First-principles data

We ran r2SCAN+rVV10 on the band of the C-H stretch of CH bonded to two C and Ru (5 modes per cell) at the reacting site before the step O-Ru(C5H5)* + HCOOH → O-Ru(O2CH)* + CpH (earlier: RuCp2 binds at O-H and loses Cp as CpH) on α-cristobalite SiO2(101) surface with 4.9 single silanol groups per nm² (computational cell 1.6 nm² in area) (remark: such values missed their lab check in r2SCAN+rVV10) and found that its harmonic frequency ω of the band's lowest-frequency mode is 3195 cm⁻¹ and its harmonic wavenumber of the highest mode in the band is 3223 cm⁻¹.